Simulation summary

## HCO(ads) on (CH3)3CN-precovered Mo(110) with a (CH3)3CN areal density of 1.7 × 10^14 cm⁻², 1.75 nm² of surface per periodic cell
r2SCAN+rVV10//rev-vdW-DF2 results
remark: the same calculation in rev-vdW-DF2 missed its lab check on clean surfaces; the clean surface's cell may differ in width
change in adsorption energy from the clean surface (positive if weaker): -0.10 eV

## CH3CHOH adsorbate on Ru(0001) precovered with ethylcyclopentadienyl at an areal density of 1.9 nm⁻², 1.59 nm² of surface per periodic cell
rev-vdW-DF2 results
remark: this method missed its lab check on clean surfaces; the clean surface's cell may differ in width
change in adsorption energy from the clean surface (positive if weaker): 0.18 eV

## Rh(CH2CHCH2)3 adsorbed on Rh(111) with an H precoverage of 5.1 nm⁻², 1.57 nm² of surface per periodic cell
rev-vdW-DF2 results
remark: this method missed its lab check on clean surfaces; it may split as it lands
change in adsorption energy from the clean surface (positive if weaker): 0.01 eV

## Ir(MeCp)(chd) adsorbed on Ir(111) precovered with 3.7 NH per nm², 1.61 nm² cell, chd: 1,3-cyclohexadiene
optB88-vdW//rev-vdW-DF2 results
remark: the same calculation in rev-vdW-DF2 missed its lab check on clean surfaces; the search may have missed a lower arrangement of the layer; it binds differently on the clean surface
change in adsorption energy from the clean surface (positive if weaker): 0.13 eV